First-principles data

4H-SiC (P63mc), Cl on C's site next to Ga on Si's site, 4H polytype, charge -1, spin 1/2, on the hexagonal site of C and the hexagonal site of Si, about C1 symmetry, nucleus: Si with 3 C at 1.83 to 1.84 Å, 1 Cl at 2.45 Å and 3 Si at 2.63 to 2.64 Å, with the most spin by DD-PBE0 on HSE06 geometries => Voronoi spin population of the atom 0.292 electrons
m-hafnium oxide, Ir interstitial, charge 0, spin 1/2, about C1 symmetry, nucleus: O with 3 Hf at 2.05 to 2.18 Å and 1 Ir at 2.47 Å, 2.47 Å from the atom with the most spin by r2SCAN on HSE06 geometries (remark: this charge is never the stable one) => Voronoi spin population of the atom 0.148 electrons
HZO (Pc, #7), Mn replacing Hf, polar orthorhombic phase, Hf and Zr in alternate (001) planes, charge +1, spin 2, about C1 symmetry, nucleus: Mn with 6 O at 1.87 to 1.99 Å, part of the defect and with the most spin by PBEsol on HSE06 geometries (remark: a state with opposed spins is lower; the ground state is unsure) => Voronoi spin population of the atom 2.723 electrons
diamond cubic Si (Fd-3m), Au on Si's site next to Sn on Si's site, charge +1, spin 1, about C3v symmetry, nucleus: Si with 4 Si at 2.34 to 2.36 Å, 3.91 Å from the atom with the most spin, mean of 6 alike by DD-PBE0 on HSE06 geometries (remark: the ground state is unsure) => Voronoi spin population of the atom 0.036 electrons